First-principles data

| crystal | space group | case | theory | remark | defect formation energy [eV] |
|---|---|---|---|---|---|
| Cl₂CoO₂Sr₂ | I4/mmm | neutral interstitial H atom, relative to the pure elements, supercell of 35 atoms | HSE06 hybrid DFT | doubtful: it includes the strain energy of another functional's geometry | 2.0 |
| Zr7Te | Fm-3m | neutral H interstitial, 32-atom cell, Zr-rich | GGA-PBEsol | - | -0.6 |
| Fe2Co2PtNi | P3m1 | neutral Ni-on-Co antisite (11-fold site), 36-atom cell, from the pure elements | r²SCAN+rVV10 | - | -0.2 |
| HgS₃Se₃Zn₅ | Pmm2 | neutral vacancy on the Se sublattice (site 1 of 3), relative to the pure elements, supercell of 24 atoms | GGA-PBEsol | - | 1.8 |
| CoErGa₅ | P4/mmm | neutral vacancy on the Ga sublattice (12-fold site), relative to the pure elements, supercell of 28 atoms | HSE06 hybrid DFT | doubtful: it includes the strain energy of another functional's geometry | -4.1 |
| Hf₃N₂O₃ | Cmc2₁ | neutral N interstitial, relative to the pure elements, supercell of 32 atoms | SevenNet-l3i5 (machine-learned potential) | - | 1.3 |
| CoCuTi₂ | P4mm | neutral vacancy on the Ti sublattice (site 3 of 6), relative to the pure elements, supercell of 48 atoms | r2SCAN meta-GGA | doubtful | 3.5 |
| GaIr₂NiZn₂Zr₃ | Cm | neutral Ga antisite on the Ir site, relative to the pure elements, supercell of 27 atoms | rev-vdW-DF2 | doubtful: it includes the strain energy of another functional's geometry | 0.8 |
| Ag₃InSc₃Se₈ | R-3m | neutral In antisite on the Sc site, relative to the pure elements, supercell of 30 atoms | HSE06 hybrid DFT | doubtful: it includes the strain energy of another functional's geometry | 3.4 |
| Hf₆Sb₂V | P31m | neutral vanadium antisite on the Sb site, relative to the pure elements, supercell of 27 atoms | r²SCAN+rVV10 | - | 3.1 |
| CMgTi₂ | R-3m | neutral vacancy on the Mg sublattice, relative to the pure elements, supercell of 28 atoms | GGA-PBEsol | - | 1.6 |
| Cr₂NbSe₆ | C2/m | neutral vacancy on the Se sublattice (next to 3 Cr), relative to the pure elements, supercell of 27 atoms | PET-OMat-S (machine-learned potential) | doubtful: it includes the strain energy of another functional's geometry | 1.3 |
| As₄Ga₄InN | Cm | neutral vacancy on the Ga sublattice (site 3 of 4), relative to the pure elements, supercell of 30 atoms | SevenNet-0 (machine-learned potential) | - | 1.9 |
| CuNi₄Zr | F-43m | neutral Zr antisite on the Cu site, relative to the pure elements, supercell of 24 atoms | SevenNet-0 (machine-learned potential) | - | -0.7 |
| B₂CoFe₂Pt | Fmm2 | neutral Co antisite on the Pt site, relative to the pure elements, supercell of 36 atoms | GGA-PBEsol | - | -0.7 |
| AgIr₃Sc₄ | R-3m | neutral Ir antisite on the Ag site, relative to the pure elements, supercell of 32 atoms | PET-MAD-S 1.6 (machine-learned potential) | - | -1.6 |
| La8SbP3Te4 | R-3m | neutral Te vacancy (site 1 of 2), 32-atom cell, from the pure elements | mBEEF | doubtful: it includes the strain energy of another functional's geometry | 4.0 |
| CaCuO₈W₂ | P-1 | neutral interstitial H atom, relative to the pure elements, supercell of 36 atoms | GGA-PBEsol | - | -1.0 |
| AlCuGaTa | Pmmm | neutral Ga antisite on the Cu site, relative to the pure elements, supercell of 32 atoms | HSE06 hybrid DFT | doubtful: it includes the strain energy of another functional's geometry | 0.4 |
| BaCu | R-3m | neutral interstitial O atom, 28-atom simulation cell, Ba-rich chemical potentials | HSE06 hybrid DFT | doubtful: it includes the strain energy of another functional's geometry | -4.4 |
| In3Ga5P2As6 | C2 | neutral Ga vacancy (site 4 of 4), 32-atom cell, from the pure elements | PET-OMat-S (machine-learned potential) | - | 3.0 |
| FeH₆MgRb₂ | P-3m1 | neutral vacancy on the H sublattice, relative to the pure elements, supercell of 60 atoms | HSE06 hybrid DFT | - | 1.4 |
| AgBa₈Rh₃ | R-3m | neutral vacancy on the Ba sublattice (next to 3 Rh), relative to the pure elements, supercell of 24 atoms | r2SCAN meta-GGA | - | 2.7 |
| ClCuH₃O₃Zn | P2₁/m | neutral vacancy on the O sublattice (site 1 of 2), relative to the pure elements, supercell of 36 atoms | HSE06 hybrid DFT | doubtful: it includes the strain energy of another functional's geometry | 3.8 |